DFT results

The reaction C4H9S* + H* → BuSH at a full inhibitor layer of butanethiol (bound by BuSH + OH* → C4H9S* + H2O; 3.8 per nm²) on hydroxylated (-111) surface of monoclinic HfO2 with terminal and bridging OH coverages of 2.3 and 2.3 nm⁻², respectively (supercell area of 1.31 nm²) was studied in transition-state theory on ωB97M-V//r2SCAN+rVV10 (remark: r2SCAN+rVV10 missed its lab check on layers' densities and losses), where its Arrhenius-form activation energy for release of the gaseous product from the surface at 250 °C equals 1.29 eV and its base-10 logarithm of the product desorption rate constant in s⁻¹ at 250 °C equals 5.6.
The reaction [C2H3O2]* + RuCpEt(CO)2 → [C2H3O2]Ru(C5H5)Et(CO)* + CO (RuCpEt(CO)2 = dicarbonyl(cyclopentadienyl)(ethyl)ruthenium) at a full inhibitor layer of acetic acid (bound by AcOH + OH* → C2H3O2* + H2O; 3.4 per nm²) on amorphous SiO2 with 4.1 OH/nm² (supercell area 1.45 nm², p_gas = 10 Pa) was studied in transition-state theory on ωB97M-V//r2SCAN+rVV10 (remark: not checked against measurements; an unconfirmed saddle; one patch of a glass that a learned potential made; the slab has a lower form; with estimated vibrations), where its lg(r_net / s⁻¹) per site, competing pathways excluded, T = 150 °C equals -21.4, its lg(r_net / s⁻¹) per site, competing pathways excluded, T = 250 °C equals -17.5 and its lg(r_net / s⁻¹) per site, competing pathways excluded, T = 350 °C equals -14.9.
Within rev-vdW-DF2//r2SCAN+rVV10, the reaction Ru(tmm)(CO)3 → Ru(tmm)(CO)2* + CO* (Ru(tmm)(CO)3 = tricarbonyl(trimethylenemethane)ruthenium) at a full inhibitor layer of (dimethylamino)dimethyl(octyl)silane (bound by SiMe2(nOct)(NMe2) → SiC12H28N* + ½ H2; 1.3 per nm²) on bare Cu(111) surface (supercell area of 1.48 nm²) (remark: not checked against measurements; the inhibitors move aside, over an unknown barrier) is found to have a ΔE_r for forming the adsorbed products from the non-interacting reactants of -0.46 eV.
Tetrakis(ethylmethylamido)hafnium adsorbed on Si0.5Ge0.5(100)-(2×1) slab with one H adsorbed on each atom of the surface dimers (supercell area of 1.22 nm²) was studied in HSE06-D3(BJ)//r2SCAN+rVV10 (remark: not checked against measurements; crowded by its periodic images; one random arrangement of the alloy), where its ΔE_ads for the molecularly adsorbed state (negative = stable) equals -1.03 eV.
The reaction Ru(EtCp)* + H2 → RuH(EtCp)* + H* (with that H on an atom that held the fragment) on amorphous Si3N4 with 4.3 NH2 and 4.3 NH per nm², carrying the product of N-H* + Ru(EtCp)(NC4H4) → N-Ru(EtCp)* + pyrrole (supercell area 1.16 nm², p_gas = 10 Pa) was studied in transition-state theory on rev-vdW-DF2//r2SCAN+rVV10 (remark: not checked against measurements; a higher saddle may lie on the way; a lower path may exist; its edge-sharing tetrahedra may be unusually reactive; one patch of a glass that a learned potential made; the precursor's own reaction is doubtful; the product can fall back, so it assumes a further step that takes 1 s; the slab has a lower form), where its lg(r_net / s⁻¹) per site, competing pathways excluded, T = 150 °C equals -11.0, its lg(r_net / s⁻¹) per site, competing pathways excluded, T = 250 °C equals -11.0, its lg(r_net / s⁻¹) per site, competing pathways excluded, T = 350 °C equals -11.0 and its lg(r_net / s⁻¹) per site, competing pathways excluded, T = 450 °C equals -11.0.
AlCl3 adsorbed on a full inhibitor layer of butanethiol (bound by BuSH → C4H9S* + ½ H2; 5.9 per nm²) on bare Mo(110) surface (supercell area of 1.54 nm²) was studied in r2SCAN+rVV10, where its nearest-neighbour distance from the molecule's Al to inhibitor H equals 2.12 Å, its h(Al) of the precursor above the uppermost heavy atom of the unperturbed layer equals 2.3 Å and its net Bader charge on the adsorbed molecule equals 0.01 e.
Within transition-state theory on optB88-vdW//r2SCAN+rVV10, the reaction MoOCl3* + H2 → MoHCl3(OH)* on model native oxide of copper, Cu2O(100) with 5.6 bridging OH per nm², holding the surface product of O-H* + MoOCl4 → O-MoOCl3* + HCl (supercell area 1.43 nm², p_gas = 10 Pa) (remark: not checked against measurements; the precursor's own reaction is doubtful; the product can fall back, so it assumes a further step that takes 1 s; with estimated vibrations) is found to have a lg(r_net / s⁻¹) per site, competing pathways excluded, T = 150 °C of -21.1, a lg(r_net / s⁻¹) per site, competing pathways excluded, T = 250 °C of -19.3, a lg(r_net / s⁻¹) per site, competing pathways excluded, T = 350 °C of -18.1 and a lg(r_net / s⁻¹) per site, competing pathways excluded, T = 450 °C of -17.3.
Within HSE06-D3(BJ)//r2SCAN+rVV10, the reaction MoO2Br* + H2 → MoHOBr(OH)* on AlN(0001), with NH2 on three in four of the top Al atoms and NH3 on the rest, carrying the product of N-H* + MoO2Br2 → N-MoO2Br* + HBr (1.00 nm² cell) (remark: not checked against measurements; the polar slab has an unscreened field; the precursor's own reaction is doubtful; the reference surface relaxed to a lower form) is found to have a transition-state energy relative to the separated reactants of 1.42 eV and a ΔE_r for forming the adsorbed products from the non-interacting reactants of 0.63 eV.
Within transition-state theory on r2SCAN+rVV10, the reaction Hf(NMe2)4 → Hf(NMe2)3* + NMe2* (Hf(NMe2)4 = tetrakis(dimethylamido)hafnium) at a full inhibitor layer of 1-octanethiol (bound by OctSH → C8H17S* + ½ H2; 5.7 per nm²), less one molecule per cell, on bare Ru(0001) surface (supercell area 1.57 nm², p_gas = 10 Pa) (remark: not checked against measurements; from a constrained structure, not a true saddle; the final products' energy is unknown; the inhibitors move aside, over an unknown barrier; the reference layer relaxed to a lower form; with estimated vibrations) is found to have a lg(r_net / s⁻¹) per site, competing pathways excluded, T = 150 °C of -58.0, a lg(r_net / s⁻¹) per site, competing pathways excluded, T = 250 °C of -48.2 and a lg(r_net / s⁻¹) per site, competing pathways excluded, T = 350 °C of -41.5.
Within transition-state theory on r2SCAN+rVV10, the reaction O-[C3H9Si]* + InCp → O-In* + [C3H9Si]C5H5 (InCp = (cyclopentadienyl)indium) at a full inhibitor layer of (dimethylamino)trimethylsilane (bound by SiMe3(NMe2) + H* → SiC3H9* + C2H7N; 2.7 per nm²), less one molecule per cell, on amorphous Al2O3 with 7.2 OH/nm² (supercell area 1.11 nm², p_gas = 10 Pa) (remark: not checked against measurements; one patch of a glass that a learned potential made; the slab has a lower form; with estimated vibrations) is found to have a log10 of the first-order pre-exponential factor for reaction of the adsorbed species in s⁻¹ at 250 °C of 12.4 and a lg(k/s⁻¹) for the reaction starting from the adsorbed state, 250 °C of -11.0.
H2 adsorbed on hydroxylated monoclinic ZrO2(-111), with 4.5 bridging OH per nm², carrying the product of O-H* + MoCp2H2 → O-MoH2(C5H5)* + CpH (supercell area 1.33 nm², p_gas = 10 Pa) was studied in transition-state theory on rev-vdW-DF2//r2SCAN+rVV10 (remark: not checked against measurements), where its log10 θ_eq of the intact molecule at 250 °C, neglecting reactions equals -8.2.
The reaction Ru(EtCp)(NC4H4) → C11H12NRu* + H* (by C-H scission; Ru(EtCp)(NC4H4) = (ethylcyclopentadienyl)(pyrrolyl)ruthenium) on amorphous MoO3 surface bearing 4.1 OH groups per square nanometer, a model of the native oxide on Mo metal (supercell area 1.46 nm², p_gas = 10 Pa) was studied in transition-state theory on HSE06-D3(BJ)//r2SCAN+rVV10 (remark: r2SCAN+rVV10 missed its lab check on sticking probabilities; an upper limit; from a constrained structure, not a true saddle; its electronic state is in doubt; one patch of a glass that a learned potential made; with estimated vibrations), where its lg(r_net / s⁻¹) per site, competing pathways excluded, T = 150 °C equals -29.3, its lg(r_net / s⁻¹) per site, competing pathways excluded, T = 250 °C equals -23.3, its lg(r_net / s⁻¹) per site, competing pathways excluded, T = 350 °C equals -19.8 and its lg(r_net / s⁻¹) per site, competing pathways excluded, T = 450 °C equals -17.3.
Within r2SCAN+rVV10, the reaction Mo(CO)3(cht·H)* + H2 → MoH(CO)3* + cht·H2 on amorphous WO3 with 4.1 OH per nm² (a model of tungsten's native oxide), carrying the product of O-H* + Mo(cht)(CO)3 → O-Mo(CO)3(cht·H)* (supercell area of 1.46 nm²) (remark: one patch of a glass that a learned potential made; other bonds change too; the precursor's own reaction is doubtful) is found to have a product-state length of the newly formed Mo–H bond of 1.74 Å.
Within transition-state theory on optB88-vdW//r2SCAN+rVV10, the reaction [C8H18O3P]* + MoCl5 → Cl* + [C8H18O3P]MoCl4* at a full inhibitor layer of octylphosphonic acid (bound by OctPO3H2 → PC8H18O3* + ½ H2; 5.4 per nm²), less one molecule per cell, on bare W(110) surface (supercell area 1.48 nm², p_gas = 10 Pa) (remark: not checked against measurements; from a constrained structure, not a true saddle; the reference layer relaxed to a lower form; with estimated vibrations) is found to have a log10 of the back-reaction rate constant in s⁻¹ at 400 °C of 9.5.
Within transition-state theory on r2SCAN+rVV10, the reaction Si-H* + Mo(NtBu)2(NMe2)2 → Si-(Mo(NtBu)2(NMe2)2·H)* (Mo(NtBu)2(NMe2)2 = bis(tert-butylimido)bis(dimethylamido)molybdenum) on Si(100)-(2×1) with H-Si-Si-H surface dimers (one H per dimer atom) (supercell area 2.36 nm², p_gas = 10 Pa) (remark: this method missed its lab check on sticking probabilities; with estimated vibrations) is found to have a log10 of the first-order pre-exponential factor for reaction of the adsorbed species in s⁻¹ at 250 °C of 13.3 and a lg(k/s⁻¹) for the reaction starting from the adsorbed state, 250 °C of 1.3.
Within transition-state theory on HSE06-D3(BJ)//r2SCAN+rVV10, MoCl5 adsorbed on a full inhibitor layer of 3-hexyne (bound by hexyne + H* → C6H11*; 2.8 per nm²), less one molecule per cell, on w-CoO(0001) with a bridging OH density of 5.7 × 10¹⁴ cm⁻² (Co native oxide model) (supercell area 1.40 nm², p_gas = 10 Pa) (remark: not checked against measurements; with estimated vibrations) is found to have a log10 θ_eq of the intact molecule at 400 °C, neglecting reactions of 0.0.
Within transition-state theory on optB88-vdW//r2SCAN+rVV10 (no better than guessing on published processes), the initial uptake of Mo(CO)6 with no inhibitor on bare Mo(110) surface versus a methylated amorphous SiO2 surface used to model SiOCH, with 2.8 Si-CH3 and 1.4 OH per nm² (at 10 Pa precursor) (remark: r2SCAN+rVV10 missed its lab check on sticking probabilities; first steps on ideal surfaces, not a film's selectivity; one patch of a glass that a learned potential made; the slab may have a lower form; this approach missed its lab check on selectivity; uptake on Mo(110) may be too high) is found to have a log10 of the ratio of the uptake rate on Mo(110) to that on SiOCH at 150 °C of 11.0, a log10 of the ratio of the uptake rate on Mo(110) to that on SiOCH at 250 °C of 9.6 and a log10 of the ratio of the uptake rate on Mo(110) to that on SiOCH at 350 °C of 8.6.
The reaction hexyne → C6H9* + H* (by C-H scission, on the surface's metal atoms; hexyne = 3-hexyne) on distorted bare cubic TaN(100) surface (supercell area 1.54 nm², p_gas = 10 Pa) was studied in transition-state theory on r2SCAN+rVV10 (remark: this method missed its lab check on sticking probabilities; a structure isn't fully relaxed; assumes that the H is carried off; the ideal slab's distortion is peculiar to this cell), where its lg(r_net / s⁻¹) per site, competing pathways excluded, T = 150 °C equals 0.3, its lg(r_net / s⁻¹) per site, competing pathways excluded, T = 250 °C equals 2.5, its lg(r_net / s⁻¹) per site, competing pathways excluded, T = 350 °C equals 3.9 and its lg(r_net / s⁻¹) per site, competing pathways excluded, T = 450 °C equals 4.3.
Within optB88-vdW//r2SCAN+rVV10, the reaction O-H* + Hf(NMe2)4 → O-Hf(NMe2)3* + HNMe2 (Hf(NMe2)4 = tetrakis(dimethylamido)hafnium) at a full inhibitor layer of 3-hexyne (bound by hexyne + H* → C6H11*; 3.1 per nm²), less one molecule per cell, on TiN(111), with a full layer of O in the places of the next N, and H on one O in three (1.62 nm² cell) (remark: not checked against measurements; from a constrained structure, not a true saddle) is found to have a transition-state energy relative to the separated reactants of 0.78 eV and an activation energy from the adsorbed state of 1.61 eV.
Within transition-state theory on r2SCAN+rVV10, the reaction C3H9OSi* + H* → C3H10OSi at a full inhibitor layer of (dimethylamino)trimethylsilane (bound by SiMe3(NMe2) + H* → SiC3H9* + C2H7N; 2.3 per nm²) on rutile SnO2(110) bearing 4.7 on-top (terminal) OH and 4.7 bridging OH per square nanometre (supercell area of 1.29 nm²) (remark: this method missed its lab check on layers' densities and losses; no saddle was found; sensitive to the slab's thickness) is found to have a lg(r_net / s⁻¹) per site, competing pathways excluded, T = 150 °C of -9.8, a lg(r_net / s⁻¹) per site, competing pathways excluded, T = 250 °C of -4.3, a lg(r_net / s⁻¹) per site, competing pathways excluded, T = 350 °C of -0.6 and a lg(r_net / s⁻¹) per site, competing pathways excluded, T = 450 °C of 2.0.
Within transition-state theory on HSE06-D3(BJ)//r2SCAN+rVV10, MoCl5 adsorbed on amorphous Si2N2O substrate exposing 1.7 NH2, 3.4 OH and 3.4 NH sites per square nanometer (supercell area 1.18 nm², p_gas = 10 Pa) (remark: not checked against measurements; includes a surface proton's move; one patch of a glass that a learned potential made; the slab has a lower form) is found to have a log10 θ_eq of the intact molecule at 250 °C, neglecting reactions of -0.1.
The reaction Hf(NMe2)4 → C8H23HfN4* + H* (by C-H scission; Hf(NMe2)4 = tetrakis(dimethylamido)hafnium) at a full inhibitor layer of pyridine (bound by pyridine → C5H4N* + ½ H2; 4.2 per nm²), less one molecule per cell, on bare Pt(111) surface (supercell area 1.67 nm², p_gas = 10 Pa) was studied in transition-state theory on r2SCAN+rVV10 (remark: not checked against measurements; with estimated vibrations), where its Arrhenius activation energy at 250 °C, relative to the adsorbed state equals 0.81 eV, its log10 of the first-order pre-exponential factor for reaction of the adsorbed species in s⁻¹ at 250 °C equals 9.2, its lg(k/s⁻¹) for the reaction starting from the adsorbed state, 250 °C equals 1.5, its log10 of the back-reaction rate constant in s⁻¹ at 250 °C equals 4.6 and its log10 of the reaction probability at 250 °C equals -9.3.
The reaction Hf(NMe2)4 → C8H23HfN4* + H* (by C-H scission; Hf(NMe2)4 = tetrakis(dimethylamido)hafnium) on bare Ta(110) (1.23 nm² cell, gas at 10 Pa) was studied in transition-state theory on rev-vdW-DF2//r2SCAN+rVV10 (remark: this method missed its lab check on sticking probabilities), where its Arrhenius activation energy at 250 °C, relative to the adsorbed state equals 0.28 eV, its lg(k/s⁻¹) for the reaction starting from the adsorbed state, 250 °C equals 9.9, its log10 of the back-reaction rate constant in s⁻¹ at 250 °C equals -3.8 and its log10 of the reaction probability at 250 °C equals 0.0.
Within r2SCAN+rVV10, the reaction Ru(tmm)(CO)3 → Ru(tmm)(CO)3* (between the inhibitors; Ru(tmm)(CO)3 = tricarbonyl(trimethylenemethane)ruthenium) at a full inhibitor layer of trimethoxy(propyl)silane (bound by Si(nPr)(OMe)3 → SiC6H15O3* + ½ H2; 1.4 per nm²) on bare Co(0001) surface (supercell area of 1.47 nm²) (remark: not checked against measurements) is found to have a ΔE_r for forming the adsorbed products from the non-interacting reactants of -2.38 eV.